DFT results

Task: estimate the DFT (PBEsol) result for TiHf2NbO8 in Pmmm (+1.2% biaxial strain in the (100) plane).
Answer: largest spin moment on one atom 0.261 μB, energy relative to the unstrained cell 3.533 meV/atom and mean in-plane stress, positive in tension 4.380 GPa

Q: What does DFT (PBEsol) give for MgCdCo2O4 in Pm?
A: The largest spin moment on one atom is 2.508 μB.

Task: estimate the r2SCAN meta-GGA result for rhombohedral FeMn₃O₇ in R3̄.
Answer: largest spin moment on one atom 3.880 μB

Task: estimate the HSE06 hybrid DFT result for Pb2ZrRuO6 in Fm-3m (at 8 GPa).
Answer: largest spin moment on one atom 1.140 μB

Task: estimate the PBE+U result for MnAs3O9 in P-1.
Answer: largest spin moment on one atom 3.870 μB

Task: estimate the DFT (PBE) result for hexagonal BaSrMn₂O₆ in P6̄m2 (uniaxial [11̄00] strain of +1.2%) (remark: not the ground state).
Answer: largest spin moment on one atom 2.722 μB, energy relative to the unstrained cell 0.593 meV/atom and uniaxial stress, positive in tension 1.378 GPa

Q: What does HSEsol give for an isolated sheet of VS₂ (in the unit cell of SnS₂)?
A: The largest spin moment on one atom is 1.247 μB.

Q: What does PBE+U give for K2Mn3PdO6 in R-3m?
A: The largest spin moment on one atom is 3.680 μB.

Q: What does DFT (PBE) give for CrF3 in R-3c?
A: The largest spin moment on one atom is 2.838 μB.
In experiments on CrF3 (R-3c), the ordered moment is 3 μB (rhombohedral VF3 type, for Cr, neutron diffraction).

Task: estimate the PBE+U result for tetragonal MgMn₂F₈ in I422.
Answer: largest spin moment on one atom 3.850 μB

Task: estimate the r2SCAN meta-GGA result for Ni5BiO8 in R-3m.
Answer: largest spin moment on one atom 1.670 μB

Q: What does DFT (PBE) give for double perovskite Ba₂CaIrO₆ (+2.4% axial strain along [001] at fixed cross-section) (remark: not the ground state)?
A: The largest spin moment on one atom is 1.134 μB, the energy relative to the unstrained cell is 4.964 meV/atom and the uniaxial stress, positive in tension is 4.447 GPa.

Task: estimate the vdW-DF-cx result for orthorhombic MnS in Cmc2₁ (+1% axial strain along [001] at fixed cross-section).
Answer: largest spin moment on one atom 4.104 μB
When unstrained MnS (α, Fm-3m) is measured, the ordered moment is 5 μB (for Mn, 4.2 K).

Q: What does DFT (PBE) give for Co4Fe2InGe in P4/nmm?
A: The largest spin moment on one atom is 2.899 μB.

Task: estimate the PBE+U result for monoclinic Eu₂CaO₃ in C2/c.
Answer: largest spin moment on one atom 6.720 μB

Task: estimate the DFT (PBE) result for tetragonal TiZrCrN₃ in I4mm (remark: doubtful: differences from other cells or methods may come from unequal k-meshes, smearings or other settings).
Answer: largest spin moment on one atom 2.096 μB